monoclinic hafnium oxide (P2_1/c), pair made of an oxygen-site vacancy and a substitutional indium impurity at the hafnium site, charge +2, spin 1/2, on the O site with 3 Hf at a mean 2.08 Å, about C1 symmetry, nucleus: O with 3 Hf at 2.04 to 2.20 Å, 2.5 Å from the atom with the most spin
functional: HSE06 hybrid DFT
isotropic hyperfine interaction with the oxygen-17 nucleus: -24.7 MHz
anisotropic ¹⁷O hyperfine coupling constant b (A∥ = a + 2b): -22.4 MHz
¹⁷O CQ: -2.53 MHz
electric field gradient asymmetry parameter: 0.68
net unpaired spin inside the atomic Voronoi polyhedron: 0.132 electrons
atomic s spin population ρs (PAW sphere): 0.004 electrons

quartz (silica) (P3_221), pair made of a hydrogen interstitial and a substitutional arsenic impurity at the silicon site, charge -1, spin 1/2, about C1 symmetry, nucleus: O with 1 H at 0.97 Å and 1 Si at 1.60 Å, 3.01 Å from the atom with the most spin
functional: DD-PBE0 on HSE06 geometries
remark: this charge is never the stable one
isotropic hyperfine interaction with the oxygen-17 nucleus: -5.70 MHz
anisotropic ¹⁷O hyperfine coupling constant b (A∥ = a + 2b): -2.04 MHz
¹⁷O CQ: -7.38 MHz
net unpaired spin inside the atomic Voronoi polyhedron: 0.017 electrons

α-Al2O3 (R-3c), interstitial N, charge +1, spin 1, about C1 symmetry, nucleus: O with 4 Al at 1.84 to 2.01 Å, 2.57 Å from the atom with the most spin
functional: HSE06 hybrid DFT
remark: a lower, rearranged state exists; the ground state is unsure
isotropic hyperfine interaction with the oxygen-17 nucleus: -6.69 MHz
anisotropic ¹⁷O hyperfine coupling constant b (A∥ = a + 2b): -3.21 MHz
¹⁷O CQ: 2.67 MHz
electric field gradient asymmetry parameter: 0.18
net unpaired spin inside the atomic Voronoi polyhedron: 0.033 electrons
atomic s spin population ρs (PAW sphere): 0.002 electrons